According to DFT (r2SCAN), Hf5O9S (#29) has an atomic volume of 12.0 Å3/atom.
At the DFT (r2SCAN) level, Ga4Hg4InKS6Se6 (#1) shows an ion-clamped dielectric constant (r²SCAN) of 6.48.
According to DFT (r2SCAN), Al9Ir3Lu2 (110) (#63) has a work function Φ of 4.48 eV.
At the DFT (r2SCAN) level, GaMnRh2RuSi (#156) shows a magnetic moment of 0.00 Bohr magnetons per atom.
At the DFT (r2SCAN) level, BBaNPd (#129) shows an E_f of -0.89 eV/atom.
According to hybrid DFT (HSE06), B4Mg (#62) has a calculated minimum direct band gap of 1.09 eV.
According to DFT (PBEsol), Lu3NRhZn2 (#227) has an atomic volume of 16.4 Å3/atom.
According to DFT (r2SCAN), Mg5PbPd5Rh (#129) has an E_f of -0.58 eV/atom.